When a Zn atom (bonded to 3 O; 3.54 Å from the defect) at an O vacancy with one H 4.0 Å away (charge -1; as H on metal; the missing O was bonded to 4 Zn; the metals nearest to the vacant site are In at 1.9 Å, Zn at 2.0 Å, Zn at 2.0 Å, Zn at 2.0 Å and In at 3.2 Å) in amorphous In-Zn-O with In:Zn = 1:5 is calculated with HSE06 on r²SCAN geometries (remark: such values missed their lab check; a learned potential made the glass; it may ionize in a larger cell; metals trap two of the electrons, and in HSE06 such forms are almost never as stable as charge +1), the C_Q (e²qQ/h) of ⁶⁷Zn is 51.3 MHz.

We ran HSE06 (relaxed in HSE06) on interstitial H in amorphous In-Ga-Zn oxide (In:Ga:Zn = 1:2:1) (171-atom sample no. 8, Fermi level at the conduction band minimum, against ½H2) (remark: a learned potential made the glass; the activation energy is too high, to judge by measurements) and found that its sum of the lowest formation energy and the long-range migration barrier, charge +1 is 0.43 eV.

When an O atom (neighbours Zn at 1.96 Å (which has 4 O), In at 2.03 Å (4 O), In at 2.07 Å (5 O)) in a-InGaZnO (In:Ga:Zn = 1:1:2) (defect-free quenched configuration #8) is calculated with LAK ΔSCF on r²SCAN geometries (remark: not checked against measurements; a learned potential made the glass), the O 1s core-level shift (CLS) from the mean O binding energy in the pristine film is -0.32 eV.

When Ge on the Al site neighboring Zr on the Al site in w-aluminum nitride (in the q = 0 charge state) is calculated with r2SCAN, the Bader effective charge of an individual N atom at a distance of 3.3 Å from the defect center is -2.42 e, the average Bader charge of 2 Al atoms 3.4 Å from the defect center is 2.41 e, the Bader effective charge of an individual N atom at a distance of 3.4 Å from the defect center is -2.24 e, the Bader effective charge of an individual Al atom at a distance of 3.7 Å from the defect center is 2.44 e, the Bader effective charge of an individual Al atom at a distance of 3.9 Å from the defect center is 2.42 e and the average Bader charge of 2 N atoms 4.2 Å from the defect center is -2.40 e.

When the gas-phase dissociation MgCp(NEt2)⁻ → MgCp + NEt2⁻ is calculated with ωB97M-V//ωB97X-D3(BJ) (remark: not checked against measurements; the ion is at best metastable), the energy of dissociation at 0 K is 2.21 eV.

When Sb on the Al site in Ga<sub>3</sub>AlP<sub>4</sub> (space group #215) (alloy with ordered site occupancies) is calculated with r2SCAN, the number of unpaired electrons (q = +2) is 0.0, the number of unpaired electrons (q = +1) is 1, the number of unpaired electrons (q = 0) is 0.0 and the μ_Sb in the PAW sphere at defect charge state q = +1 is 0.09 Bohr magnetons.

We ran r²SCAN+rVV10//rev-vdW-DF2 on the surface reaction NH<sub>3</sub>* + F* → NH<sub>2</sub>* + HF* on an Al/Cu-terminated η2-CuAl(001) slab in the b < c < a axis setting (remark: the same calculation in rev-vdW-DF2 missed its lab check; a lower minimum lies just before the saddle) and found that its reaction barrier referenced to the separately adsorbed reactants is 1.89 eV.

When a TaF<sub>5</sub> adsorbate on Si-terminated TaSi<sub>2</sub>(10-12) bearing 6.5 I atoms nm⁻² (lateral cell area: 1.53 nm²) is calculated with RPBE//rev-vdW-DF2 (remark: the same calculation in rev-vdW-DF2 missed its lab check on clean surfaces; the surface itself rearranges; an adsorbed state may be short-lived; the search may have missed a lower arrangement of the layer; it binds differently on the clean surface), the weakening of adsorption relative to the clean surface (positive if weaker) is 0.08 eV.

When near-interface Mg_Al in an a-Al<sub>2</sub>O<sub>3</sub>/a-InGa<sub>3</sub>Zn<sub>2</sub>O<sub>8</sub> stack (d = 0.0 Å from interface 1 into a-InGa<sub>3</sub>Zn<sub>2</sub>O<sub>8</sub>, local coordination 5 × O) is calculated with HISS (remark: one site in one model; a metastable level in HSE06; involves a charge at which the stack's own anions bond to each other; the same calculation in HSE06 missed its lab check), the Fermi level above the amorphous InGa<sub>3</sub>Zn<sub>2</sub>O<sub>8</sub> VBM at which charge states +1 and 0 have equal formation energy is 1.75 eV.

We ran ωB97X-D3(BJ) on the gas-phase formation of B(CH<sub>3</sub>)(NH<sub>2</sub>)<sub>2</sub> and CH<sub>4</sub> from B(CH<sub>3</sub>)<sub>2</sub>(NH<sub>2</sub>) and NH<sub>3</sub> by protonolysis and found that its entropy of the singlet transition state relative to the separated reactants at 298 K and 1 bar is -150.1 J/(mol K) and its ZPE correction to the singlet barrier height measured from the isolated reactants is -3.2 kJ mol⁻¹.

When F on the O site neighboring an O monovacancy in theta-alumina (charge 0, spin 1/2, on the O site with 3 Al at a mean 1.83 Å and the O site with 3 Al at a mean 1.79 Å, about C1 symmetry, nucleus: Al with 2 O at 1.82 to 1.85 Å and 1 Al at 2.46 Å, with the most spin) is calculated with PBEsol on HSE06 geometries (remark: the isotropic part lacks core polarization), the isotropic hyperfine parameter a for ²⁷Al is 29.5 MHz and the b(²⁷Al) = (A<sub>∥</sub> − A<sub>iso</sub>)/2 is 31.9 MHz.

When near-interface N_O in an a-HfO<sub>2</sub>/a-InGaZn<sub>4</sub>O<sub>7</sub> stack (layer: amorphous InGaZn<sub>4</sub>O<sub>7</sub>, distance from interface 2: 0.2 Å, bonded atoms: 2 Hf + 1 Zn) is calculated with HSE06 (remark: one site in one model), the net spin moment of the cell at charge +1 is 0.00 Bohr magnetons, the minimum bond length at the N atom (N–O bond), charge state +1 is 1.488 Å and the IAO partial charge on N (charge state +1) is -0.76 e.

We ran HSE06 on r²SCAN geometries on a Zn atom (bonded to 4 O; 3.92 Å from the defect) at an O vacancy with one H 4.0 Å away (charge -1; as H on metal; the missing O was bonded to 1 Ga and 2 Zn; the metals nearest to the vacant site are Zn at 1.4 Å, Zn at 1.7 Å, Ga at 2.1 Å, Ga at 3.1 Å and Zn at 3.2 Å) in amorphous Ga-Zn-O with Ga:Zn = 1:2 (remark: such values missed their lab check; a learned potential made the glass; metals trap two of the electrons, and in HSE06 such forms are almost never as stable as charge +1; the sign means little, as η is near 1) and found that its C_Q (e²qQ/h) of ⁶⁷Zn is -20.1 MHz.

When Hf on Zr's site next to a vacancy of O in monoclinic ZrO2 (space group P21/c) (charge 0, on the O site with 4 Zr at 2.15 to 2.27 Å) is calculated with r2SCAN (remark: the vacancy's electrons may be shared out unevenly), the Bader effective charge of an individual Zr atom at a distance of 3.1 Å from the defect center is 2.39 e, the average Bader charge of 2 O atoms 3.2 Å from the defect center is -1.30 e, the average Bader charge of 2 O atoms 3.4 Å from the defect center is -1.38 e, the Bader effective charge of an individual Zr atom at a distance of 3.4 Å from the defect center is 2.66 e and the Bader effective charge of an individual O atom at a distance of 4.2 Å from the defect center is -1.30 e.

When the Si monovacancy on C11b WSi<sub>2</sub>(101) with Si termination (ideal bulk truncation, energetically most favorable termination) is calculated with RPBE (remark: the same calculation in r2SCAN missed its lab check on pure metals' adatoms; this ideal face wouldn't be stable in equilibrium; may not be converged with the cell's size), the Q<sub>∥</sub> (E<sub>f</sub> + E<sub>m</sub>) for diffusion parallel to [010], stoichiometric crystal at 300 °C is 2.99 eV and the Q<sub>⊥</sub> (E<sub>f</sub> + E<sub>m</sub>) for diffusion perpendicular to [010], stoichiometric crystal at 300 °C is 3.32 eV.

When the gas-phase protolysis WOF4 + HBr → WOBrF3 + HF is calculated with PBE0-D3(BJ)//ωB97X-D3(BJ) (remark: the same calculation in ωB97M-V missed its lab check on activation energies), the H(TS) − H(separated reactants) at 298 K on the singlet (S = 0) surface is 39.9 kJ mol⁻¹.

When a Ga atom (in GaHO; bonded to O, and to 3 O of the surface) of the adsorbed product of the step O-H* + O-Ga(OH)2* → (O)2Ga(OH)* + H2O (earlier: GaMe3 binds at O-H and loses Me as CH4, then H2O replaces the grafted group's Me with OH, releasing CH4 (twice)) on hydroxylated monoclinic HfO2(-111), with 2.3 terminal OH and 2.3 bridging OH per nm² (coverage 0.76 per nm²) is calculated with HSE06 ΔSCF on r²SCAN+rVV10 geometries (remark: its lab check passed, but had no case like this; its calibration, in a metal, may not carry over; the product may have lower forms), the BE(Ga 2p3/2) relative to E<sub>vac</sub> of the surface prior to adsorption (single-line experimental calibration) is 1123.07 eV.

When interstitial fluorine near the Si(001)/SiO<sub>2</sub> interface (model 2) (d = 1.3 Å into Si from interface 1, 2-fold Si coordination for q = +1, 1-fold for q = -1) is calculated with HSE06 (remark: one site in one model; includes a wider rearrangement of the stack; its rebonding leaves an atom further out short of a bond; the defect moves or rebonds away from this site; its depth differs with its charge; this method missed its lab check), the (+1/-1) charge transition level above the Si VBM is 0.56 eV, the depth of the (+1/-1) transition level below the Si conduction band edge is 0.57 eV, the Fermi level above the amorphous SiO<sub>2</sub> VBM at which charge states +1 and -1 have equal formation energy is 4.32 eV and the trap level (+1/-1) below E<sub>C</sub> of a-SiO<sub>2</sub> is 3.15 eV.

We ran ωB97M-V//r²SCAN+rVV10 on OH adsorbate on β-phase Si<sub>3</sub>N<sub>4</sub>(0001) with 6.0 Si-H and 6.0 NH nm⁻² (not dissociated, surface concentration 0.67E14 cm-2) (remark: not checked against measurements; at best metastable, as a reacted form is lower in r2SCAN+rVV10; a bond of the surface opens) and found that its adsorption energy E<sub>ads</sub> (negative = exothermic) is -1.03 eV.

When MoO<sub>2</sub>Br<sub>2</sub>* → MoO<sub>2</sub>Br* + Br* on Si-terminated Mo<sub>3</sub>Si(110) with 8.9 Si/nm² preadsorbed (lateral cell area: 1.35 nm²) is calculated with harmonic transition-state theory on optB88-vdW//rev-vdW-DF2 (remark: the same calculation in rev-vdW-DF2 missed its lab check on clean surfaces' barriers; may be too fast, as any rise to the separated fragments isn't counted), the base-10 logarithm of the forward reaction rate constant in s⁻¹ at 200 °C is 9.9, the base-10 logarithm of the forward reaction rate constant in s⁻¹ at 300 °C is 10.4, the base-10 logarithm of the forward reaction rate constant in s⁻¹ at 400 °C is 10.7 and the log10 of the reaction probability per gas-surface collision at 300 °C is 0.0.

When vapor-phase SiF2 insertion into a bond of RuCl4 producing Ru(SiClF2)Cl3 is calculated with PBE0-D3(BJ)//ωB97X-D3(BJ) (remark: the same calculation in ωB97M-V missed its lab check on transition metals' reaction enthalpies; a ground state's spin is unsure), the Δ<sub>r</sub>H(298 K) is -283.2 kJ mol⁻¹.

When the reaction ZnEt2 → ZnEt* + Et* (dissociative adsorption) on clean (110) surface of InAs (lateral cell area of 1.57 nm²) is calculated with r²SCAN+rVV10, the R(Zn-As) in the transition-state geometry, new bond is 2.46 Å, the R(C-In) in the transition-state geometry, new bond is 2.34 Å, the d(Zn–C) at the TS (bond cleaved) is 2.36 Å and the lower bound on ν‡ (imaginary mode, absolute value) is 65 cm⁻¹.

We ran r2SCAN on Sn on the Si site in IrSi (iridium monosilicide) (space group #62) and found that its q<sub>Bader</sub>(Sn) is 0.93 e, its Sn site moment, m(Sn) is 0 Bohr magnetons, its V<sub>rel</sub> is 8.7 Å^3, its d<sub>min</sub>(Sn-Ir) is 2.60 Å and its d<sub>min</sub>(Sn-Si) is 2.81 Å.

When a Ga atom (bonded to 4 O; 3.72 Å from the defect) at an O vacancy holding one H (charge +1; as H on metal; the missing O was bonded to 1 In and 2 Ga; nearest metals Ga at 1.9 Å, Ga at 1.9 Å, In at 2.4 Å, In at 3.4 Å and Ga at 3.5 Å) in amorphous In-Ga-O with In:Ga = 1:1 is calculated with r2SCAN (remark: such values missed their lab check; a learned potential made the glass), the C_Q (e²qQ/h) of ⁷¹Ga is 6.9 MHz and the quadrupole asymmetry parameter η is 0.87.